r2SCAN+rVV10 predicts that bis(tert-butylimido)bis(dimethylamido)molybdenum adsorbed on a full inhibitor layer of bis(dimethylamino)dimethylsilane (bound by SiMe2(NMe2)2 + H* → SiC4H12N* + C2H7N; 1.8 per nm²), less one molecule per cell, on amorphous Al₂O₃ with 7.2 OH/nm² (1.11 nm² cell) (remark: crowded by its periodic images; it binds more strongly between the inhibitors; one patch of a glass that a learned potential made; the slab has a lower form) has a shortest nitrogen–hydrogen distance, from the molecule to the surface of 1.71 Å, a Mo height of the precursor above the pristine layer's top heavy atom of 0.5 Å and a net Bader charge on the adsorbed molecule of 0.07 e.

r2SCAN+rVV10 predicts that tetrakis(dimethylamido)hafnium adsorbed on a full inhibitor layer of ethanethiol (bound by EtSH + OH* → C2H5S* + H2O; 3.3 per nm²), less one molecule per cell, on amorphous HfO2 with 6.7 OH per nm² (1.19 nm² cell) (remark: one patch of a glass that a learned potential made) has a shortest nitrogen–hydrogen distance, from the molecule to the surface of 1.71 Å, a Hf height of the precursor above the pristine layer's top heavy atom of -0.1 Å and a net Bader charge on the adsorbed molecule of 0.05 e.

r2SCAN+rVV10 gives (dimethylamino)dimethyl(octyl)silane adsorbed on amorphous SiO₂ with 4.1 OH/nm² (2.90 nm² cell) (remark: crowded by its periodic images; one patch of a glass that a learned potential made; the slab has a lower form) a shortest nitrogen–hydrogen distance, from the molecule to the surface of 1.51 Å, a maximum Si-N bond elongation upon adsorption of 4 % and a net Bader charge on the adsorbed molecule of 0.14 e.

r2SCAN+rVV10 predicts that tetrakis(dimethylamido)molybdenum adsorbed on β-Si₃N₄(0001) surface terminated with 6.0 OH nm⁻² and 6.0 NH nm⁻² (1.50 nm² cell) (remark: the slab has a lower form) has a shortest nitrogen–hydrogen distance, from the molecule to the surface of 1.56 Å, a maximum Mo-N bond elongation upon adsorption of 4 % and a net Bader charge on the adsorbed molecule of 0.12 e.

r2SCAN+rVV10 predicts that aniline adsorbed on Si(100)-(2×1) surface with one OH and one H per dimer and all OH groups aligned on one side of the row (1.18 nm² cell) has a shortest nitrogen–hydrogen distance, from the molecule to the surface of 1.73 Å and a shortest hydrogen–oxygen distance, from the molecule to the surface of 1.99 Å.

r2SCAN+rVV10 predicts that (dimethylamino)trimethylsilane adsorbed on Si0.5Ge0.5(100), with OH on each dimer's Si and H on its Ge, on alternate sides of the row (1.22 nm² cell) (remark: one random arrangement of the alloy) has a shortest nitrogen–hydrogen distance, from the molecule to the surface of 1.64 Å.